DFT results

formula	symmetry	method	remark	formation energy referenced to the Immm phases of Ca2MgRh2 and Ca2MgCo2 [meV/atom]
Ca2MgCoRh	C2/c, No. 15	MACE-MPA-0 (machine-learned potential)	doubtful: the cell and its end members may not have kept one structure	5.333